Compound	Space group	Functional	(1/ρ)(dρ/dT) at 300 K [% per K]	Electrical resistivity at 77 K [μΩ·cm]	300 K resistivity of a 8 nm line along the most conductive of the three axes [μΩ·cm]	Current-weighted MFP at 300 K [nm]	Drude lifetime τ_D at T = 300 K [fs]	Wiedemann–Franz estimate of κ_e at T = 300 K [W m-1 K-1]
SrLaPt2As2	P-3m1	r²SCAN	0.35	4.7	30	13	15	30
CsCl-type TaW	-	PBEsol + SOC	0.36	0.89	15	12	13	120
LaRuSi2	P21/m	r²SCAN	0.38	6.0	58	5.7	9.5	17
L21-Ni2TiAl	-	r²SCAN	0.35	7.6	48	2.5	6.2	17
L12 NbRh3	-	r²SCAN	0.37	1.1	20	13	17	86
SrLaAgSi3	Fmmm, No. 69	r²SCAN	0.36	12	74	3.7	7.7	9.4
body-centered cubic molybdenum	-	r²SCAN	0.38	0.59	14	13	12	130
CaPtIn2	Cmcm	PBEsol + SOC	0.35	3.2	29	11	15	45
AlTi3N2	P63/mmc	r²SCAN	0.47	3.7	78	3.6	10	11
Y3Ag2Al9	Immm, No. 71	r²SCAN	0.37	4.5	51	10	17	23
Nd5Sb3	P63/mcm, No. 193	r²SCAN	0.34	14	47	3.5	8.9	10
Pt6CuGa	Fm-3m, No. 225	r²SCAN	0.35	7.0	45	2.8	6.2	21
damiaoite (PtIn2)	-	PBEsol + SOC	0.35	1.3	18	16	14	120
Ba3Nb4O12	Im-3m, No. 229	r²SCAN	0.49	0.90	36	12	20	39
NiAs-type rhodium monotelluride	-	r²SCAN	0.35	4.8	31	4.6	6.1	30
hafnium dodecaboride	Fm-3m, No. 225	PBEsol + SOC	0.39	3.6	28	6.5	5.6	37
ZrTaN	P4/nmm	PBEsol + SOC	0.41	2.5	31	6.4	8.9	34
beta1-Cu3Al	Fm-3m	r²SCAN	0.36	0.81	12	17	13	170
Sc3MgO	Pm-3m, No. 221	r²SCAN	0.40	2.4	57	8.1	22	26
Sc2InN	P63/mmc, No. 194	r²SCAN	0.40	2.8	25	6.6	12	34
TiTa3C4	Pm-3m	PBEsol + SOC	0.43	1.8	21	5.5	6.4	48
ZrNiAl-type TbPdAl	-	r²SCAN	0.35	7.1	28	4.3	8.7	19
Nb3Se4	P63/m, No. 176	r²SCAN	0.36	63	150	1.3	4.4	1.9
Pd5InSe	P4/mmm	r²SCAN	0.35	5.9	42	7.5	13	23